Computed values

## MoTe2 (P21/m)
r2SCAN+D4 results
barrier to sliding: 3.04 meV/Å²
barrier to sliding, at the harder gap if there are two: 3.04 meV/Å²